First-principles data

aqueous [MoOF2(OH)3]²⁻, octahedral, doublet | ωB97M-V/SMD//B3LYP-D4 with no outer waters | IAO charge on Mo 1.84 e | mean partial charge per fluorine ligand in the intrinsic atomic orbital basis -0.72 e | IAO partial charge on the oxo oxygen -0.68 e | mean IAO partial charge on the OH ligands -0.58 e | maximum hydrogen IAO charge 0.378 e | spin population on Mo 0.95
Au on Cu's site in amorphous Cu50Ta50, mean over sites | r2SCAN meta-GGA (remark: not checked against measurements; a learned potential made the glass; only 2 sites gave a value) | E_sub (vs. bulk Au and bulk Cu) 0.00 eV
reaction Zr(SiH3)Cl3⁺(g) → ZrCl3(g) + SiH3⁺(g) | ωB97M-V//ωB97X-D3(BJ) (remark: not checked against measurements) | ΔE_diss(0 K) 1.36 eV
gaseous WCl6⁻, doublet, anion of: tungsten hexachloride | ωB97X-D3(BJ) | Hirshfeld atomic charge of W 0.43 e | minimum Hirshfeld atomic charge q(Cl) -0.26 e | max. Hirshfeld charge on one Cl atom -0.23 e | Hirshfeld atomic spin population of tungsten 0.76 | lowest Hirshfeld atomic spin density among the Cl atoms 0.03 | most positive spin population of an individual chlorine atom from Hirshfeld analysis 0.06